hexagonal RuBN2 in P-6m2, hexagonal by LDA (remark: doubtful: it relaxed to a cell whose proportions differ from the given one's by over 8%) => Fermi-level density of states 0.396 states/eV per atom, average band velocity magnitude at E_F 4.290 10⁵ m/s
hexagonal MoN in P6_3/mmc, hexagonal by PBEsol => Fermi-level density of states 0.364 states/eV per atom